Simulation summary

Calculations on the tantalum tungsten sulfide TaWS4 [P-6m2] with PBE+D3(BJ) yield a lattice parameter along the a axis of 3.228 Å and a cell length c of 12.02 Å. Calculations on a Bi atom occupying a W lattice site (Bi_W) in 2H-tungsten diselenide [P63/mmc] (1 out of 8) with MACE-MPA-0+D3(BJ) (machine-learned potential) yield a ΔE_sub of 3.78 eV.